Simulation summary

Crystal	Symmetry	System	Theory	Remark	Result
amorphous In-Ga-Zn oxide (In:Ga:Zn = 1:4:1)	-	O atom (neighbours Ga at 1.86 Å (which has 4 O), In at 2.06 Å (5 O), In at 2.15 Å (5 O)), defect-free, quenched sample 1	r2SCAN	not checked against measurements; a learned potential made the glass	O 1s BE shift (initial state only) vs. mean O BE of the defect-free film 0.12 eV
Al(Me-amd)Cl adsorbed on Al-terminated RuAl(100)	-	Me-amd: N,N'-dimethylacetamidinate	RPBE//rev-vdW-DF2	the same calculation in rev-vdW-DF2 missed its lab check	ΔEf (vs. Al(s), CH4(g), NH3(g), HCl(g), H2(g)) 3.19 eV
a single Ir adatom on one layer of pseudomorphic Pt on Ir(111)	-	-	r²SCAN+rVV10	functionals disagree on its spin; the added element's arrangement is assumed	nearest-neighbour distance to Pt at the saddle point for the most facile hop 2.47 angstrom; adatom height at the transition state of the easiest hop, relative to the clean surface's outermost atom 1.96 angstrom; net Bader charge at the saddle point of the lowest-energy hopping path 0.09 e; abs(ms) of the adatom from Hirshfeld partitioning, saddle point of the lowest-barrier hop 1.60 μ_B
LaNi2In	Pmma	r2SCAN structure, axes b < a < c	r²SCAN with spin–orbit coupling + Boltzmann transport with a constant mean free path	the same calculation in r2SCAN missed its lab check	nH(295 K) from the magnitude of the mean Hall coefficient 14.7 ×10²² cm⁻³; ratio of Hall mobility to mean free path (in nm) at 295 K 0.238 cm²/(V s)
wurtzite gallium mononitride	-	Si atom occupying a N lattice site, net spin 1 μB at charge +4 and 0 μB at charge +3, in a metastable form at charge +4	HSE06 + one-dimensional multiphonon theory	it has rearranged away from the named sites; one charge is never the lowest (negative U); the same atoms are lower as another defect; an unsure charge correction; the repulsion is overstated; such values missed their lab check badly, and real capture can be far faster	direct multiphonon hole capture cross-section at room temperature, charge state +3 8.8e-21 cm²; direct multiphonon hole capture cross-section at 150 K, charge state +3 1.8e-22 cm²; direct multiphonon hole capture cross-section at 450 K, charge state +3 5.1e-20 cm²; hole capture coefficient Cp at room temperature by direct multiphonon capture, initial charge state +3 8.9e-14 cm³/s; activation energy of the hole capture cross section near 300 K for charge state +3 0.12 eV
zinc-blende GeSi	F-43m	Zr atom occupying a Ge lattice site, ordered model, neutral, Zr relaxed off the site, 1e20 defects/cm³	PBEsol (partly with r²SCAN force constants) + T-matrix and Boltzmann transport	the same calculation in r2SCAN missed its lab check; from a small supercell, whose images affect the defect strongly; the real, disordered material conducts heat much less well	mode-averaged phonon-defect scattering rate at 0.5 THz with only the interatomic force constants (IFCs) perturbed 0.056 ns⁻¹; mode-averaged phonon-defect scattering rate at 1 THz with only the interatomic force constants (IFCs) perturbed 1.0 ns⁻¹; mode-averaged phonon-defect scattering rate at 1.5 THz with only the interatomic force constants (IFCs) perturbed 7.1 ns⁻¹; mode-averaged phonon-defect scattering rate at 2 THz with only the interatomic force constants (IFCs) perturbed 78 ns⁻¹; mode-averaged phonon-defect scattering rate at 3 THz with only the interatomic force constants (IFCs) perturbed 86 ns⁻¹; mode-averaged phonon-defect scattering rate at 4 THz with only the interatomic force constants (IFCs) perturbed 72 ns⁻¹
a bilayer of α-In2Se3 (fourfold side down) on α-In2Se3 (fourfold side up) in AcBbA BcCaB stacking	-	at +2% biaxial strain, sites lettered from the bottom, anions in capitals	r²SCAN+rVV10	not checked against measurements; a layer's own planes slip at some shifts, so it may keep its form only by symmetry	vdW gap d_vdW (atomic plane to atomic plane) 3.085 angstrom; electrostatic potential difference (vacuum above minus vacuum below) 10.1 mV; rigid-layer shear (C) mode frequency 12.7 cm^-1; ω_LBM (rigid layers) 21.4 cm^-1; ΔV (electrostatic potential averaged over atomic sites, top layer − bottom layer) 9.1 mV; areal density of electrons transferred from the bottom to the top layer 0.20 ×10¹² cm⁻²
polar orthorhombic (Pca21) Hf0.5Zr0.5O2 with Ca on 3.12% of the cation sites and compensating vacancies on 1.56% of the O sites	-	clamped to the polar phase's (111) plane at +3% biaxial strain, in its own lowest orientation, one quasi-random Zr16Hf15CaO63 cell	LDA	not checked against measurements	smallest of the three pseudocubic lattice parameters 5.068 angstrom; middle pseudocubic lattice parameter 5.077 angstrom; long-axis lattice parameter of the pseudocubic cell 5.253 angstrom
Mo3Te4	R-3	r2SCAN structure	LAK + Boltzmann transport with a constant mean free path	the same calculation in r2SCAN missed its lab check; the mean Hall coefficient's sign depends on the scattering that is assumed	low-field ordinary Hall constant at 295 K for a field applied along the a direction (positive if hole-like) -37.1 ×10⁻¹⁰ m³/C; 295 K low-field ordinary Hall coefficient (B along c, electrons negative, holes positive) 71.2 ×10⁻¹⁰ m³/C; direction-averaged ordinary low-field Hall coefficient RH at 295 K (negative for electrons) -1.01 ×10⁻¹⁰ m³/C
non-crystalline SiO2 on the (010) plane of beta-phase Ga2O3	-	O atom (bonded to 1 Si at 1.67 Å and 2 Ga at 1.88 to 1.99 Å; 0.4 Å into the amorphous SiO2 from the interface) in a stack	r²SCAN ΔSCF on HSE06 geometries	atoms' shifts narrowly missed their lab check; one small model of the interface; includes this model's interface dipole	O 1s binding energy shift with respect to the average peak position within the β-Ga2O3 0.93 eV
rhombohedral perovskite lanthanum aluminum oxide	-	interstitial B diffusion, path: the lowest for long-range travel within one plane, charge +3	r2SCAN	rough, as the host's stress is far from linear; a rival form or path lies close; depends on the cell's size; not checked against measurements	volume of migration, defined as +∂Em/∂p 3.9 Å^3; biaxial strain sensitivity of the activation energy for migration, (001) plane, tension positive 125 meV/%; min. dE_m/dε over orientations (uniaxial stress ∥ [100], tensile ε > 0) -67 meV/%; maximum strain derivative of the migration barrier over orientations, uniaxial stress along [100] (tensile strain positive) 179 meV/%
bare W(110)	-	reaction Mo(PhEt)2 → C16H19Mo* + H* (by C-H scission; Mo(PhEt)2 = bis(ethylbenzene)molybdenum) at a full inhibitor layer of bis(dimethylamino)dimethylsilane (bound by SiMe2(NMe2)2 → SiC4H12N* + C2H6N*; 1.3 per nm²), 1.48 nm² cell, gas at 10 Pa	transition-state theory on optB88-vdW//r²SCAN+rVV10	not checked against measurements; a structure isn't fully relaxed; assumes that the H is carried off; the inhibitors move aside, over an unknown barrier; with estimated vibrations	common logarithm of the net per-site reaction rate in s⁻¹ at 150 °C, competition from other reactions ignored -5.3; common logarithm of the net per-site reaction rate in s⁻¹ at 250 °C, competition from other reactions ignored -4.9; common logarithm of the net per-site reaction rate in s⁻¹ at 350 °C, competition from other reactions ignored -4.6